PtPdAgAl (P4mm) by r²SCAN+SOC → mean density of states in a window of roughly ±0.4 eV centred on E_F 0.258 states/eV per atom